[MS2] ferroelectric LiNbO3 [R3c] (remark: doubtful: it includes the strain energy of another functional's geometry): ΔHf = -2.6 eV atom⁻¹; vs observed: formation enthalpy = -1365.2 kJ/mol (hexagonal, 298 K)
[LAK] ZnGaAlSe4 [I-4, No. 82]: ΔHf = -0.9 eV atom⁻¹
[PBE+D3] CdSnO3 [R32, No. 155] (remark: doubtful: it includes the strain energy of another functional's geometry): ΔHf = -1.5 eV atom⁻¹
[DFT (PBE)] A15 Nb3Ga: ΔHf = -0.2 eV atom⁻¹
[DFT-LDA] AuGaS2 [P-6m2]: ΔHf = -0.2 eV atom⁻¹
[LAK] Ba2GaTaO6 [Fm-3m, No. 225]: ΔHf = -3.1 eV atom⁻¹
[vdW-DF-cx] HfZrO4 [P-4m2, No. 115]: ΔHf = -3.7 eV atom⁻¹
[DFT (PBEsol)] GdAs [Fm-3m]: ΔHf = -1.6 eV atom⁻¹; vs observed: formation enthalpy = -74.4 kcal/mol (NaCl structure)